Computed values

compound  space group  case  functional  remark  result
Cl2 adsorbed on bare Rh(111)  -  coverage 1.01 per nm², reacted: split into 2 × Cl (on Rh), 1 Cl-Cl bond opened  r²SCAN+rVV10  -  shortest Cl(adsorbate)-Rh(surface) bond length 2.41 Å
wurtzite GaN  P63mc  interstitial Ti, charge +3, spin 1/2, about Cs symmetry, nucleus: Ga with 4 N at 1.93 to 2.05 Å, 4.2 Å from the atom with the most spin, mean of 2 alike  DD-PBE0 on HSE06 geometries  the isotropic part lacks core polarization  gallium-69 contact hyperfine constant -4.52 MHz; axial hyperfine coupling constant b of ⁶⁹Ga (with A∥ = a + 2b) -0.44 MHz
NiAl  Pm-3m  one S atom captured by the Al monovacancy, S coordinated by 8 Ni and 6 Al  DFT (r2SCAN)  -  shortest sulfur-nickel distance 2.45 Å; shortest sulfur-aluminum distance 2.92 Å; S offset from the closest perfect-lattice Al position (a vacancy) 0.00 Å
Al(Me-amd) adsorbed on Al-terminated θ-CuAl2(001) precovered with 8.2 N per nm²  -  1.46 nm² cell, Me-amd: N,N'-dimethylacetamidinate  rev-vdW-DF2  the surface itself rearranges; the search may have missed a lower arrangement of the layer; may include a further rebuilding of the surface  Bader charge on the adsorbate (net) 1.60 e; ΔΦ (after minus before adsorption) -1.23 eV; upper end of the adsorbate's harmonic vibrational spectrum 3063 cm^-1
adlayer of MoCp on Mo/Si-terminated tetragonal MoSi2(110)  -  1.25 nm² surface supercell  rev-vdW-DF2  at best metastable in rev-vdW-DF2  work function for an areal density of 4.0 adsorbates per nm² 3.40 eV; Δq$_{Bader}$ per adsorbate (mean, negative for electron gain) at 4.0 nm⁻² -0.02 e
the gas-phase dissociative electron attachment e⁻ + SiHClBrI → SiHBrI + Cl⁻  -  -  r²SCAN-D4//ωB97X-D3(BJ)  not checked against measurements  thermochemical reaction threshold ΔE(0 K) 0.84 eV
Ni3Al  Pm-3m  B migration by the interstitial mechanism  RPBE on rescaled r²SCAN geometries  not checked against measurements; run without spin, though r2SCAN would give the crystal moments  3D migration energy barrier E$_{m}$ without zero-point correction 2.31 eV; 3D diffusion barrier with r2SCAN zero-point correction 2.27 eV
Sr$_{2}$TiO$_{4}$ in the Ruddlesden-Popper structure  -  unstressed I4/mmm structure  DFT (PBEsol)  not checked against measurements  lowest zone-center optical phonon frequency of the 28-atom cell without LO-TO splitting 69 cm^-1; highest Γ-point optical phonon frequency (28-atom cell, without LO-TO splitting) 814 cm^-1
Br* on clean Mo(110)  -  0.89 adsorbates per nm²  r²SCAN+rVV10  -  Bader charge on the adsorbate (net, positive for electron loss) -0.56 e; change in surface work function due to the adsorbate -0.12 eV; magnitude of the net Hirshfeld spin moment on the adsorbate 0.00 μB
the aqueous equilibrium [Cd(HO2)2(H2O)5] + HO2⁻ ⇌ [Cd(HO2)3(H2O)2]⁻ + 3 H2O  -  ligand, in any protonation state: peroxide  r²SCAN-D4/SMD//B3LYP-D4 with 12 explicit outer waters  the same calculation in ωB97M-V/SMD missed its lab check; the method's mean absolute error on like measurements is 1.9 log units  log10 of the association constant at 25 °C -3.8
transition state in the aqueous cleavage of the Ge-H bond of GeH(GeH3)2-H (a cluster model of germanium) by water (helped by F⁻)  -  3 further explicit waters, etchant at 1 mol/L, direct path with no adduct; at this point: Ge-O forms, Ge-H breaks and H transfer  B3LYP-D4/C-PCM  -  distance between the central Ge and the leaving H 1.975 Å; magnitude of the imaginary frequency ν‡ 325 cm^-1; bond-forming Ge–O distance 2.004 Å; entering group–reaction centre–leaving group angle 177 degrees
low-cristobalite SiO$_{2}$ (101) facet terminated by single silanols at 4.9/nm²  -  C atom (in C13H17HfO; bonded to H, 2 C and Hf; one of 8 alike) of the adsorbed product of the step O-H* + Hf(MeCp)2Me(OMe) → O-Hf(MeCp)2(OMe)* + CH4, adsorbate coverage of 0.61 per nm²  r²SCAN on r²SCAN+rVV10 geometries  the product may have lower forms  C Bader charge (ground state) -0.31 e; C Bader charge (core-hole state, incl. hole charge) -1.29 e; adsorbate Bader electron gain in the core-hole state (overstates charge transfer) 0.10; full span of initial-state C 1s XPS shifts within the set of like atoms (highest − lowest) 0.34 eV